1. NaNbO3 [R3m], under +4.5% shear between [1-100] and [11-20]: PET-OMat-S (machine-learned potential) elastic strain energy 4.311 meV/atom, shear component of the stress tensor 2.312 GPa
2. Al7Co4Ir [Pmmm], under biaxial strain of +0.5% in the (001) plane: PET-OMat-S (machine-learned potential) elastic strain energy 0.806 meV/atom, mean in-plane normal stress in the tension-positive convention 1.716 GPa
3. Ag5CuSn2 [Pmm2], +1.5% biaxial strain in the (001) plane: MACE-MPA-0 (machine-learned potential) elastic strain energy 1.922 meV/atom, mean in-plane normal stress in the tension-positive convention 1.074 GPa
4. Ca2H3O6P [P-62m], +3.6% axial strain along [0001] at fixed cross-section: DFT (LDA) elastic strain energy 4.802 meV/atom, uniaxial stress σ (positive in tension) 4.264 GPa
5. Ge5Si [P3m1], +2.25% biaxial strain in the (11-20) plane: DFT-PBEsol elastic strain energy 11.04 meV/atom, mean in-plane normal stress in the tension-positive convention 3.348 GPa
6. GaSSeTl [P3m1], (0001)-plane biaxial strain: +2.25%, cell clamped out of plane: PET-OMAD-S+D3(BJ) (machine-learned potential) elastic strain energy 7.299 meV/atom, mean in-plane normal stress in the tension-positive convention 2.072 GPa
7. Al5InAs3P3 [P1], +3.6% uniaxial strain along [100]: DFT-PBEsol elastic strain energy 9.515 meV/atom, uniaxial stress σ (positive in tension) 3.837 GPa
8. AlIn3NSb3 [R3m], under biaxial strain of -1.2% in the (0001) plane: DFT-PBEsol elastic strain energy 2.618 meV/atom, mean in-plane normal stress in the tension-positive convention -1.297 GPa